RPBE run on Ru (P63/mmc), jump of one solute V atom into a neighboring Ru vacancy, 2.64 Å jump with fractional vector 0.33, 0.67, 0.5 (remark: not checked against measurements) finished: saddle-point energy relative to the initial state = 1.08 eV
PBEsol run on Ta (Im-3m), jump of one solute Ge atom into a neighboring Ta vacancy, 2.86 Å jump with fractional vector 0.5, 0.5, 0.5 (remark: not checked against measurements) finished: saddle-point energy relative to the initial state = 0.41 eV
PBEsol run on niobium (No. 229), hop of a single Fe impurity into an adjacent Nb vacancy, 2.86 Å jump with fractional vector 0.5, 0.5, 0.5 (remark: not checked against measurements) finished: saddle-point energy relative to the initial state = 1.05 eV
PBEsol run on intermetallic Al2Ti (No. 65), jump of one matrix aluminum atom into an adjacent vacant aluminum site, 2.88 Å jump with fractional vector 0, -0.17, 0.5, from the 2b Al site to the 4j Al site, with the a axis shorter than b (remark: not checked against measurements) finished: saddle-point energy relative to the initial state = 1.04 eV, energy barrier for the reverse jump = 1.59 eV